First-principles data

| formula | symmetry | system | method | remark | result |
|---|---|---|---|---|---|
| ordered Si3Ge0.5Sn1.5C | Cm | - | SevenNet-0 (machine-learned potential) | doubtful: it relaxed to a cell whose proportions differ from the given one's by over 8% | average volume per atom 19.2 Å^3/atom |
| zinc-blende gallium(III) arsenide | - | Ge incorporated on the Ga sublattice, 1-in-16 replacement | PET-OMat-S (machine-learned potential) | - | ΔE_sub 0.95 eV |
| NaSnP | P6_3mc | - | DFT-PBE | - | calculated minimum direct band gap 1.004 eV |
| ordered CrOBr0.25Cl0.75 | - | 2D form | HSEsol | - | calculated VBM–CBM gap 3.19 eV |
| ordered Ge0.5Si0.5O2(010) slab | Cmmm | d_slab = 12.3 Å | SevenNet-0 (machine-learned potential) | - | surface energy per unit area 0.91 J/m2 |
| Si2CGe | Cm | N incorporated on the C sublattice (site 1 of 2), x_N = 25% | AM05 | - | DOS within ~0.4 eV of EF 0.152 states/eV per atom |
| Si4Ge3C | P-43m | - | DFT-PBEsol | - | density ρ 3.928 g/cm3; mean NN distance 2.148 Å; a-axis length 5.250 Å; mean bond length at the Ge site for 4-fold coordination 2.373 Å; mean bond length at the C site for 4-fold coordination 2.013 Å |
| 2H-silicon(0001) slab | - | d_slab = 15.9 Å, hydrogen termination | DFT-PBE | - | E_vac − E_VBM 4.53 eV |
| zinc-blende Si0.5Ge0.5(110) slab | - | d_slab = 9.8 Å, hydrogen termination | PW91+SOC | - | E_vac − E_VBM 4.55 eV |
| InCu3O2(0001) slab | R-3m | d_slab = 6.5 Å | DFT-PBEsol | - | EA 3.90 eV |
| Si3N4 | - | (0001) film, about 7 Å thick, with As for the outermost N | DFT (LDA) | - | E_vac − E_VBM 5.52 eV |
| ordered Hf0.25Zr0.5Ti0.25O2 | I-4 | vanadium incorporated on the Ti sublattice, 1-in-4 replacement | DFT-PBEsol | - | calculated largest Eg near the Fermi energy 2.342 eV; calculated E_LUMO − E_HOMO 0.000 eV |
| ThCr2Si2-type BaRh2As2(101) slab | - | d_slab = 11.5 Å | DFT-r2SCAN | - | DOS within ~0.2 eV of EF 0.458 states/eV per atom |
| ordered LiGaSi0.5Ge0.5 | P-4m2 | - | DFT-r2SCAN | - | polycrystalline shear modulus in the Voigt-Reuss-Hill approximation 48.38 GPa; isotropic Young's modulus in the Voigt–Reuss–Hill (VRH) scheme 115.0 GPa; formation energy referenced to the F-43m phases of LiGaSi and LiGaGe 0.971 meV atom⁻¹; Poisson's ratio (Voigt–Reuss–Hill average) 0.189; polycrystalline longitudinal elastic wave velocity vl 5.558 km s⁻¹; polycrystalline transverse sound velocity 3.443 km s⁻¹ |
| W3S5Se | Cm | 2D form, number of layers: 2 | r2SCAN+D3(BJ) | - | me* 0.31 mₑ |
| KMg3ZnAsO3 | Amm2 | - | WC | doubtful: the cell and its end members may not have kept one structure | formation energy referenced to the P-6m2 phases of KZn4AsO3 and KMg4AsO3 -22.96 meV atom⁻¹ |